First-principles data

According to HSE, B on the Ga site neighboring Mg on the Ga site in ZB gallium arsenide has a binding energy for Fermi energy at the valence band edge (energy released on pairing) of 0.06 eV, a binding energy for Fermi energy at mid-gap (energy released on pairing) of 0.06 eV, a binding energy for Fermi energy at the conduction band edge (energy released on pairing) of 0.06 eV and a binding energy for neutral defects (energy released on pairing) of 0.06 eV.
According to r²SCAN, Al on the B site neighboring a N antisite on the B site in h-boron nitride (space group P6_3/mmc) (remark: some electrons of Al_B–N_B(-2) may be the host's own; the host may rearrange around Al_B–N_B(-2); some electrons of Al_B(-2) may be the host's own) has a binding energy for Al_B[−2] + N_B[0] -> (Al_B-N_B)[−2] (energy released on pairing) of 1.19 eV.
At the PBE0 level, Ca on the Y site neighboring N on the O site in cubic yttrium oxide shows a binding energy for Ca_Y[−1] + N_O[+4] -> (Ca_Y-N_O)[+3] (energy released on pairing) of 1.72 eV, a binding energy for Ca_Y[−1] + N_O[+3] -> (Ca_Y-N_O)[+2] (energy released on pairing) of 1.67 eV, a binding energy for Ca_Y[−1] + N_O[+2] -> (Ca_Y-N_O)[+1] (energy released on pairing) of 0.79 eV, a binding energy for Ca_Y[−1] + N_O[0] -> (Ca_Y-N_O)[−1] (energy released on pairing) of 0.03 eV and a binding energy for Ca_Y[−1] + N_O[−1] -> (Ca_Y-N_O)[−2] (energy released on pairing) of -0.59 eV.
At the HSE level, N on the O site neighboring P on the Si site in tetragonal zirconium silicate (ZrSiO4) (space group I4_1/amd) (remark: some electrons of P_Si(-3) may be the host's own) shows a binding energy for Fermi level at the host's own trapped electron's level (energy released on pairing) of -0.10 eV.
According to HSE, Al on the Ga site neighboring N on the O site in beta-gallium oxide (remark: Al_Ga–N_O(+5) may not be converged; the host may rearrange around Al_Ga–N_O(+5)) has a binding energy for Fermi level at the host's own trapped hole's level (energy released on pairing) of 0.23 eV.
At the r²SCAN level, W on the Hf site neighboring Y on the Zr site in monoclinic HZO (HfZrO4) (space group Pc) (an ordered alloy) shows a binding energy for W_Hf[+2] + Y_Zr[−1] -> (W_Hf-Y_Zr)[+1] (energy released on pairing) of 0.48 eV, a binding energy for W_Hf[+1] + Y_Zr[−1] -> (W_Hf-Y_Zr)[0] (energy released on pairing) of 0.36 eV, a binding energy for W_Hf[0] + Y_Zr[−1] -> (W_Hf-Y_Zr)[−1] (energy released on pairing) of 0.11 eV, a binding energy for W_Hf[−1] + Y_Zr[−1] -> (W_Hf-Y_Zr)[−2] (energy released on pairing) of -0.11 eV and a binding energy for W_Hf[−2] + Y_Zr[−1] -> (W_Hf-Y_Zr)[−3] (energy released on pairing) of -0.12 eV.
At the PBE0 level, Ge on the La site neighboring a H interstitial defect in A-type lanthanum oxide (remark: the host may rearrange around Ge_La–H_i(-2)) shows a binding energy for Ge_La[−1] + H_i[−1] -> (Ge_La-H_i)[−2] (energy released on pairing) of 0.24 eV.
According to HSE, Li on the Zn site neighboring N on the O site in zincite (zinc oxide) (remark: the host may rearrange around Li_Zn–N_O(+4); a level of Li_Zn(0) may be missing; Li_Zn probably holds its hole too weakly here; the host may rearrange around N_O(+3)) has a binding energy for Li_Zn[0] + N_O[+3] + h⁺ -> (Li_Zn-N_O)[+4] (energy released on pairing) of 2.95 eV.